With PBEsol, we obtain for a (110)-oriented cubic intermetallic TiRuFeAl surface (space group F-43m) (film thickness 4.2 Å) a calculated energy gap of 0.00 eV.
Calculations on the (110) surface of monoclinic Ta4MoVC6 (tantalum molybdenum vanadium carbide) (space group C2/m) (film thickness 8.8 Å) with LDA yield a calculated energy gap of 0.00 eV.
With r2SCAN+SOC, we obtain for a (001)-oriented orthorhombic intermetallic Pd6Au5Al surface (space group Immm) (film thickness 18.7 Å) a calculated energy gap of 0.00 eV.
Calculations on a (10-10)-oriented hexagonal intermetallic Ti3In3Al2 surface (space group P-62m) (film thickness 19.2 Å) with HSE12s yield a calculated energy gap of 0.00 eV.
With HSE06, we obtain for the (101) surface of tetragonal Hf4FeSi (hafnium iron silicide) (space group P4/mcc) (film thickness 6.1 Å) a calculated energy gap of 0.00 eV.
With PBEsol, we obtain for the (100) surface of InGaNSb (space group Pmn21) (7.6 Å film) a calculated energy gap of 0.86 eV.
With WC, we obtain for a (010)-oriented monoclinic Al2Si2O7 surface (space group C2/m) (film thickness 12.2 Å) a calculated energy gap of 4.56 eV.
Calculations on a (100) film of intermetallic AuIn8Bi2 (thickness: approx. 8 Å, indexing: ordered cell) with LDA yield a calculated energy gap of 0.00 eV.